DFT results

When tetragonal Pd₄Ti (I4/m) (constrained to the CrPd₄ lattice) is calculated with r²SCAN, the lowest optical phonon at the zone centre (negative if imaginary) is 119.2 cm⁻¹.

When Ta4W (R-3m) (-4.5% uniaxial strain along [11-20]) is calculated with MACE-MPA-0 (machine-learned potential), the lowest optical phonon at the zone centre (negative if imaginary) is 115.3 cm⁻¹.